ordered Mg$_{0.25}$Cd$_{0.75}$S$_{0.375}$Se$_{0.625}$ in Cm, #8, -1% biaxial strain parallel to (001) by r²SCAN => mean electron mass 0.15 m_e